First-principles data

Compound; Space group; Method; Optical reflectivity R at 450 nm [%]; Optical reflectivity R at 550 nm [%]; Optical reflectivity R at 633 nm [%]; Optical reflectivity R at 650 nm [%]
orthorhombic CuC5O2N2H3Br; Pmc2_1; r2SCAN+rVV10; 10; 11; 11; 11
tetragonal Ba2ScO4; I4/mmm; DFT (r2SCAN); 6; 4; 24; 24